With PBEsol+DMFT at 600 K with a fixed double counting, paramagnetic, we obtain for trigonal Mn6VTi2Hf2Si (P-3m1, trigonal) (double counting: fixed, bands: pbesol, kelvin: 600) an energy gap from paramagnetic DMFT of 0.0 eV, a m*/m_band (DMFT) of 1.95, a DMFT-calculated electronic heat capacity coefficient per f.u. of 69.4 mJ/(mol K²), a largest long-lived local moment along one axis in paramagnetic DMFT of 0.97 Bohr magnetons and a largest DMFT instantaneous local moment m_inst along the spin quantisation axis of 2.28 Bohr magnetons.
Calculations on monoclinic rubidium hexafluorogermanate (Rb2GeF6) (Cc, monoclinic) with DFT (r2SCAN) yield a ΔE vs. competing phases of 177 meV atom⁻¹.